Calculated properties

formula & system & method & remark & E$_{b}$ (positive if bound) vs. interstitial F 5.5 Å into amorphous Al$_{2}$O$_{3}$, E$_{F}$ at the conduction band minimum of amorphous HfO$_{2}$ [eV] \\
\hline
near-interfacial V_O defect with one F atom added, a-HfO$_{2}$ on a-Al$_{2}$O$_{3}$ & in the amorphous Al$_{2}$O$_{3}$, 5.0 Å away from interface 1 & r²SCAN & one site in one model; not checked against measurements & -1.01 \\